DFT results

alpha-Al2O3, (Si(Al)–Ca(Al)) defect complex, charge +1, spin 1/2, about C1 symmetry, nucleus: O with 4 Al at 1.87 to 2.18 Å and 1 O at 2.12 Å, with the most spin / HSE06 / ¹⁷O hyperfine coupling (Axx + Ayy + Azz)/3 -60.1 MHz / axial component of the ¹⁷O hyperfine tensor, (A∥ − A_iso)/2 -81.8 MHz / electric quadrupole interaction constant eQV_zz/h of O-17 -8.48 MHz / electric field gradient asymmetry parameter 0.40 / net unpaired spin inside the atomic Voronoi polyhedron 0.497 electrons / site-projected net spin of s character (PAW sphere) 0.011 electrons